Calculated properties

According to PBEsol on r²SCAN+rVV10 geometries, the short-circuited TiN(111)/Pca2_1-Hf0.5Zr0.5O2(001)/TiN(111) heterostructure with each electrode terminated by its Ti plane (film 8 cation planes thick, ordered alloy, rock-salt TiN strained in-plane to the film, abrupt one-domain model, polarization measured against cubic fluorite, Al-for-metal substitution in the electrode's first plane at the top interface, polarization toward the top interface) (remark: the same calculation in HSE06 missed its lab check; electrons in the film probably pin an interface's barrier; the film became distorted at an interface) has a φ_Bn at the interface where P points from the electrode into the film of 0.83 eV, an electron Schottky barrier height with polarization pointing toward the interface of 0.23 eV, a depth of the valence-band maximum below the electrode Fermi level (P away from the interface) of 3.20 eV and a Φ_p (P pointing toward the interface) of 3.80 eV.
According to DFT (PBEsol), interphase-boundary diffusion of H along coincidence-matched Ir(111)/β-Si3N4(0001) (25:3 coincidence cell, rotation angle 30°, Si3N4 strained by 3.2% and 3.2%) (remark: the same calculation in r2SCAN missed its lab check; an idealized interface) has an energy penalty for substitutional occupancy by H relative to its most stable state there of 1.35 eV.
According to DFT (r2SCAN), Sr on Hf's site next to interstitial H in monoclinic HfO2 [P21/c] (charge -1, atom: Hf with 7 O at 2.08 to 2.18 Å and 1 H at 2.36 Å, 2.4 Å from the defect) has a net Bader charge on Hf in the ground state of 2.63 e and a change in Hf Bader charge relative to the perfect crystal of -0.02 e.
According to rev-vdW-DF2//r²SCAN+rVV10, a neutral P atom on N's site in AlN(0001) covered with H (H on three of every four top atoms, 1.00 nm² cell) (remark: r2SCAN+rVV10 missed its lab check) has a segregation energy from the sixth atomic layer to the fourth atomic layer (negative if favourable) of -0.50 eV.
At the PBE0-D3(BJ)/SMD//B3LYP-D4 level, the aqueous cleavage of the Si-O bond of Si(OH)3-OGe(OH)3 (a cluster model of SiGe's oxide) by OH⁻ with N(CH3)4⁺ (extra explicit H2O: 3, etchant: 1 mol/L, preassociated, mechanism: associative) (remark: this method missed its lab check; the change with temperature is unreliable) shows a log10 k (Eyring, per bond, k in s⁻¹, 80 °C, 1 M preassociated etchant) of 5.6.
According to rev-vdW-DF2//r²SCAN+rVV10, the reaction H(g) + H* → H2(g) (abstraction by a radical) at a surface N atom on InN(000-1) with adsorbed H (0.75 ML H coverage, 1.30 nm² surface cell) (remark: not checked against measurements) has an E_ads before reaction (negative = bound) of -0.24 eV, an E_rxn (separated products vs. separated reactants) of -0.08 eV, a product-complex energy relative to the separated reactants (products adsorbed, not yet desorbed) of -0.14 eV and an energy required to desorb the gaseous product of 0.07 eV.
According to hybrid DFT (HSE06), tantalum on the indium site in InP (total magnetic moment 1 μB for q = +1 and 2 μB for q = 0) (remark: from an extrapolated curve; such barriers missed their lab check, and real ones can be far lower) has a classical hole capture barrier at charge 0 from the configuration coordinate diagram of 1.41 eV.
At the hybrid DFT (HSE06) level, Sr on Ta's site in ferroelectric LiTaO3 [R3c] shows a Sr–O nearest-neighbour bond length for charge +3 of 2.30 Å, a Sr displacement from the ideal lattice site, charge state +3 of 0.47 Å, a Sr–O nearest-neighbour bond length for charge +1 of 2.29 Å, a Sr displacement from the ideal lattice site, charge state +1 of 0.30 Å, a Sr–O nearest-neighbour bond length for charge -3 of 2.26 Å and a Sr displacement from the ideal lattice site, charge state -3 of 0.14 Å.
According to r²SCAN+rVV10, a bilayer of ZrSSe (Se-Zr-S from the bottom) on ZrSSe (S-Zr-Se from the bottom) in AbC AcB stacking (stacking written from the bottom layer up, anion sites capitalized) (remark: not checked against measurements) has a van der Waals gap (distance between facing atomic planes) of 3.168 Å, an electrostatic potential of the top vacuum region relative to the bottom one of 71.2 mV, an ω_shear (rigid layers) of 15.2 cm⁻¹, a rigid-layer breathing mode frequency of 33.9 cm⁻¹, an interlayer electrostatic potential difference (top minus bottom, averaged over each layer's atoms) of 60.1 mV and an areal density of electrons transferred from the bottom to the top layer of -1.67 ×10¹² cm⁻².
According to HSE06 on r²SCAN geometries, an H atom (neighbours Zn at 1.66 Å (which has 3 O), Zn at 1.70 Å (3 O); nearest O at 2.61 and 2.67 Å) at an O vacancy holding one H (charge -1; as H on metal; the missing O was bonded to 4 Zn; nearest metals Zn at 1.7 Å, Zn at 2.0 Å, Zn at 2.3 Å, Zn at 2.7 Å and Zn at 3.3 Å) in amorphous Ga-Zn oxide (Ga:Zn = 1:2) (remark: such values missed their lab check, which had only other elements; a learned potential made the glass; it may ionize in a larger cell; metals trap two of the electrons, and in HSE06 such forms are almost never as stable as charge +1; includes a lasting rearrangement of the glass) has a NQCC C_Q for ²H of 0.070 MHz and an electric field gradient asymmetry parameter of 0.30.
According to HSE06 on r²SCAN geometries, the recoil ejection of H from the surface of initially bare β-Si3N4(10-10), then modified (added HF: 0.8 per nm²) (outward normal impulse on the hydrogen atom, bound to 1 surface nitrogen atom and recessed 1.33 Å from the highest atom, 1.32 nm² simulation cell at 0 K) (remark: not checked against measurements) has a ΔE for removal of neutral H to infinity (all atoms frozen) of 4.46 eV.
According to hybrid DFT (HSE06), Ir on Zr's site in monoclinic ZrO2 [P21/c] (charge -2, spin 1/2, about C1 symmetry, nucleus: O with 1 Ir at 1.93 Å and 2 Zr at 2.03 to 2.14 Å, 1.93 Å from the atom with the most spin) (remark: this charge is never the stable one) has a ¹⁷O isotropic hyperfine coupling constant of -3.80 MHz, an anisotropic part b of the ¹⁷O hyperfine interaction (A∥ = a_iso + 2b) of -15.5 MHz, a ¹⁷O quadrupole coupling constant of -3.35 MHz, an asymmetry parameter η of 0.50, a spin density integrated over the atom's Voronoi cell of 0.095 electrons and a s-orbital spin population in the atom's PAW sphere of 0.001 electrons.
At the r²SCAN with HSE06 band edges level, nickel at an interstitial site in MgAl2O4 spinel (each chemical potential set to the energy per atom of the pure element) (remark: a lower state may be missing; not checked against measurements) shows a formation energy for E_F in the middle of the band gap of 4.54 eV and a ground-state defect charge for E_F − E_V = E_g/2 of 2 e.
According to CCSD(T)//ωB97X-D3(BJ), the gas-phase ion-pair formation e⁻ + HfCp(NH2)2 → HfCp(NH2)⁺ + NH2⁻ + e⁻ (remark: not checked against measurements) has an E_th (thermochemical, 0 K) of 9.68 eV.
At the RPBE//rev-vdW-DF2 level, the reaction SiF4* → SiF3* + F* on Si-terminated HfSi(210) (axes b < c < a) (remark: DFT didn't follow the whole path) shows a forward barrier E_a,fwd, referenced to the adsorbed reactant of 0.35 eV and an energy of the activated complex relative to the reactant in the gas phase of 0.43 eV.
At the rev-vdW-DF2 level, BHOC(CH3)(CHC(CH3)(O)) adsorbed on Ir(100) (remark: this method missed its lab check) shows a formation energy (gas-phase reference states: BH3, H2O, CH4, H2) of 1.31 eV.
According to r²SCAN on HSE06 geometries, iridium on the silicon site in α-quartz SiO2 (charge -2, spin 1/2, about C1 symmetry, nucleus: O with 2 Si at 1.59 to 1.64 Å, 4.35 Å from the atom with the most spin) (remark: in a test radical the isotropic part was over 25% off the all-electron value) has a ¹⁷O isotropic hyperfine coupling constant of -3.10 MHz and an anisotropic part b of the ¹⁷O hyperfine interaction (A∥ = a_iso + 2b) of -0.59 MHz.
At the PBE0-D3(BJ) on r²SCAN+rVV10 geometries level, the reaction Ge-O + NH3 → Ge-NH2 + H-O of one molecule with one Ge-O bond in amorphous GeO2 (at one 1.76 Å bond picked as typical, with the attacked Ge bonded to O at 1.74, O at 1.75, O at 1.76 and O at 1.77 Å, and the leaving O to 2 Ge at an angle of 126° to the bond) (remark: a learned potential made the glass; the highest of 2 saddles; the attacked bond doesn't fully break; a higher saddle may lie on the way) shows a computed Γ-point band gap of the cell at the transition state of 4.21 eV.
At the hybrid DFT (HSE06) level, Hf on Al's site next to O on N's site in wurtzite AlN [P63mc] (charge +1, spin 1/2, about C1 symmetry, nucleus: O with 3 Al at 1.86 to 2.02 Å and 1 Hf at 2.13 Å, part of the defect, 2.13 Å from the atom with the most spin) shows a p-orbital spin population in the atom's PAW sphere of 0.041 electrons.
At the r²SCAN + harmonic transition-state theory level, interstitial chlorine diffusion in ZrSi2 [Cmcm, #63] (Cl on the Si site with that Si atom displaced, slowest direction, along [010]) (remark: not checked against measurements; one saddle of the network is mostly a move of host atoms, with an assumed prefactor; most of the impurity would be trapped at vacancies, so a measured diffusivity would be lower; reaching this path from the most stable site may cost more) shows a base-10 logarithm of the diffusivity D (m²/s) at 100 °C of -40.6, a base-10 logarithm of the diffusivity D (m²/s) at 400 °C of -25.7, a base-10 logarithm of the diffusivity D (m²/s) at 800 °C of -18.9, an Arrhenius activation energy E_a of diffusion at 400 °C of 2.46 eV and a base-10 logarithm of the Arrhenius prefactor for diffusion in m²/s at 400 °C of -7.3.
According to transition-state theory on r²SCAN+rVV10, one Ar atom in glassy Na2Si2O5 (at one cell's bottleneck, in a ring of 3 Na, 3 Si and 6 O atoms, centred 1.04 Å from the nearest atom of the undisturbed glass, closest contact Ar to Na 2.58 Å) (remark: not checked against measurements; a learned potential made the glass; bonds of the glass change; uncertain by an order of magnitude or more; a real film may be far more permeable) has a common logarithm of that cell's permeation coefficient in mol/(m s Pa) for a dilute gas at 25 °C of -44.0, a common logarithm of that cell's permeation coefficient in mol/(m s Pa) for a dilute gas at 200 °C of -33.0 and a common logarithm of that cell's permeation coefficient in mol/(m s Pa) for a dilute gas at 400 °C of -27.4.
According to DFT (r2SCAN), the 12 non-hydroxyl O atoms (those within 4 Å of the defect) at interstitial H (charge +1; as a hydroxyl; nearest metals Ga at 2.5 Å, In at 2.6 Å, In at 2.6 Å, In at 2.8 Å and Zn at 3.2 Å) in a-InGaZnO (In:Ga:Zn = 2:3:1) (remark: not checked against measurements; a learned potential made the glass; includes a lasting rearrangement of the glass; without the cell's charged background, about 0.2 eV higher per unit of positive charge) has an initial-state contribution to the mean oxygen 1s binding-energy shift from the same atoms in the absence of the defect of 0.06 eV.
According to PBE0-D3(BJ)//ωB97X-D3(BJ), the reactant complex of the gas-phase abstraction Rh(MeCp)(chd) + OH → Rh(cyclo[CH2CHCHCHCHCH])(MeCp) + H2O (doublet; chd: 1,3-cyclohexadiene) (remark: not checked against measurements) has an enthalpy relative to the separated reactants at 298 K of -123.4 kJ/mol.
At the LAK on r²SCAN geometries level, an O atom (bonded to 2 In and 1 Ga; to 3 In and 1 Ga without the defect; 2.98 Å from the defect) at interstitial H (charge -1; as a hydroxyl; nearest metals In at 2.8 Å, In at 2.8 Å, In at 3.0 Å, In at 3.0 Å and In at 3.2 Å) in amorphous ternary oxide containing indium and gallium in a mole ratio of 2 to 1 (remark: such values missed their lab check; a learned potential made the glass; metals trap two of the electrons, and in HSE06 such forms are almost never as stable as charge +1; includes a lasting rearrangement of the glass) shows a NQCC C_Q for ¹⁷O of 5.37 MHz.